Simulation summary

Q: What does HSE give for Ir2SnTe6 [C2/m]?
A: The bandgap calculated with spin–orbit coupling (SOC) is 0.00 eV.

Q: What does r²SCAN give for In2AuNi2 [P4/mbm]?
A: The bandgap calculated with spin–orbit coupling (SOC) is 0.00 eV.

Task: estimate the r2SCAN+rVV10 result for Bi12Rh4La [Im-3].
Answer: bandgap calculated with spin–orbit coupling (SOC) 0.00 eV

Task: estimate the r²SCAN result for Au5Cu3 [P4/mmm].
Answer: bandgap calculated with spin–orbit coupling (SOC) 0.00 eV

Task: estimate the r²SCAN result for Np3UN4 [I4/mmm].
Answer: bandgap calculated with spin–orbit coupling (SOC) 0.00 eV

Q: What does r2SCAN+rVV10 give for AgGeTe2 [Pmn2_1]?
A: The bandgap calculated with spin–orbit coupling (SOC) is 0.00 eV.

Q: What does HSE give for Na4Bi3InS8 [R-3m]?
A: The bandgap calculated with spin–orbit coupling (SOC) is 1.84 eV.

Task: estimate the r²SCAN result for ZnPt4Gd2Si3 [P-4m2].
Answer: bandgap calculated with spin–orbit coupling (SOC) 0.00 eV

Task: estimate the r²SCAN result for Pt2NiMo [I4/mmm].
Answer: bandgap calculated with spin–orbit coupling (SOC) 0.00 eV

Task: estimate the r2SCAN+rVV10 result for LaSbSe [Imm2].
Answer: bandgap calculated with spin–orbit coupling (SOC) 0.00 eV

Task: estimate the HSE result for Li4Sc3InS8 [R-3m].
Answer: bandgap calculated with spin–orbit coupling (SOC) 2.28 eV

Task: estimate the HSE result for Zr2NaAsTe2 [R-3m].
Answer: bandgap calculated with spin–orbit coupling (SOC) 0.00 eV